Simulation summary

formula; space group; system; functional; remark; hole mass (harmonic mean over directions) [m_e]
KLaTi2O6; Pmm2; +5.4% shear deformation between [001] and [010]; PBE; doubtful; 1.160